{"formula": "Ti3Co2", "sg": "P4/mmm", "case": "Fe substituting for Co (13-fold site), 1 in 16", "xc": "r²SCAN", "remark": "doubtful", "energy of substitution [eV]": 0.39}